{"compound": "Rh3Sn4", "system": "film, in (100) orientation,, with a thickness of about 12 Å", "method": "HISS", "calculated band gap [eV]": 0.0}
{"compound": "monoclinic Sc6SnSe5", "space_group": "C2/m", "system": "neutral V_Se (site 1 of 3), 36-atom simulation cell", "method": "r²SCAN", "electronic density of states near the Fermi level (within about 0.4 eV) [states/eV per atom]": 0.534}
{"compound": "rhombohedral Ta7Ir6", "space_group": "R-3m", "system": "Zr_Ta (15-fold site), 1 of 28 replaced", "method": "MACE-MPA-0 (machine-learned potential)", "ΔE_sub [eV]": -0.5}
{"compound": "(0001)-oriented hexagonal Zn4Al3 surface", "space_group": "P63/m", "system": "film 6.9 angstroms in thickness", "method": "GGA-PBEsol", "electronic density of states near the Fermi level (within about 0.2 eV) [states/eV per atom]": 0.439}
{"compound": "monoclinic Li3Lu3SeS5", "space_group": "Cm", "method": "GGA-PBEsol", "heat of formation [eV/atom]": -1.8}
{"compound": "tetragonal MgHfPt2Sb2", "space_group": "I-42d", "method": "LDA", "remark": "doubtful: it includes the strain energy of another functional's geometry", "heat of formation [eV/atom]": -0.9}
{"compound": "(001)-oriented orthorhombic Ti5VGa6 surface", "space_group": "Immm", "system": "film 17.5 angstroms in thickness", "method": "BLYP", "work function Φ [eV]": 3.4}
{"compound": "(100)-oriented orthorhombic SrInP surface", "space_group": "Pnma", "system": "film 11.1 angstroms in thickness", "method": "PET-MAD-S 1.6 (machine-learned potential)", "surface formation energy [J m-2]": 0.9}
{"compound": "orthorhombic BaCo2S3", "space_group": "Cmcm", "method": "r²SCAN", "electronic density of states near the Fermi level (within about 0.4 eV) [states/eV per atom]": 0.491, "spin polarization near the Fermi level [%]": -54.38, "largest on-site spin moment [μB]": 2.304}
{"compound": "(110)-oriented cubic Fr3IrF6 surface", "space_group": "Fm-3m", "system": "film 13.6 angstroms in thickness", "method": "HSE", "remark": "doubtful: the cells may differ in a second way, such as a distortion that only some of them made, so their differences needn't come from the stated change", "electron affinity [eV]": 1.5}
{"compound": "B5N4As", "space_group": "Imm2", "system": "Zn substituting for B (next to 3 N), 1 in 25", "method": "GGA-PBEsol", "a-axis lattice constant [Å]": 2.708, "lattice parameter b [Å]": 13.90, "unit-cell edge length c [Å]": 3.891, "mean dopant–neighbour distance over the 3 closest atoms [Å]": 1.878, "relative change in mean atomic volume [%]": 2.318}
{"compound": "trigonal InAlAs2", "space_group": "P3m1", "system": "Si_Al, 1 of 9 replaced", "method": "rMS-RPBEl", "calculated widest DOS gap near the Fermi level EF [eV]": 0.545, "calculated E_gap (HOMO-LUMO) [eV]": 0.000}